Computed values

Au3 Cu1 (Pmmn, orthorhombic) by r2SCAN (remark: doubtful: two programs disagree under PBEsol) => density 16.79 g/cm³
Au2 Ba1 Si1 (P63/mmc, hexagonal) by r2SCAN => density 9.402 g/cm³, mean distance to the nearest neighbour 2.837 Å, lattice constant a 4.446 Å, lattice constant c 11.54 Å, mean distance from the Au site to its 6 nearest neighbours 2.757 Å
Al10 Cu2 Pt1 Rh3 (Amm2, orthorhombic) by r2SCAN => density 6.723 g/cm³, mean distance to the nearest neighbour 2.548 Å, lattice constant a 5.877 Å, lattice constant b 6.812 Å, lattice constant c 11.11 Å, mean distance from the Rh site to its 12 nearest neighbours 2.708 Å
TiMnO3-II by r2SCAN (remark: not the ground state) => density 4.675 g/cm³, mean distance to the nearest neighbour 1.916 Å, lattice constant a 5.191 Å, lattice constant c 13.77 Å, mean distance from the Mn site to its 6 nearest neighbours 2.181 Å [lab value: density = 4.68 g/cm³ (LiNbO3 structure (MnTiO3-II)), a = 5.205, c = 13.699 Å (II, 298 K)]
Cd1 I2 O2 Sr2 (C2/m, monoclinic) by r²SCAN+rVV10 => density 5.347 g/cm³, mean distance to the nearest neighbour 2.505 Å, lattice constant a 12.34 Å, lattice constant b 4.152 Å, lattice constant c 8.308 Å, β of the conventional cell 123.2 °
Ag2 S3 (Immm, orthorhombic) by r2SCAN => density 5.349 g/cm³, mean distance to the nearest neighbour 2.497 Å, lattice constant a 2.803 Å, lattice constant b 8.216 Å, lattice constant c 8.411 Å, mean distance from the S site to its first shell of neighbours 2.598 Å
ordered Sn0.8Si0.2S0.8Se1.2 (P3m1, trigonal) by HSE06+D3 => density 5.040 g/cm³, mean distance to the nearest neighbour 2.583 Å, lattice constant a 3.672 Å, lattice constant c 31.17 Å, mean distance from the Si site to its 6 nearest neighbours 2.474 Å
MgCdZn4O6 (P3m1) by HSE06 => density 5.398 g/cm³, mean distance to the nearest neighbour 1.988 Å, lattice constant a 3.283 Å, lattice constant c 16.28 Å, mean distance from the O site to its 4 nearest neighbours 2.022 Å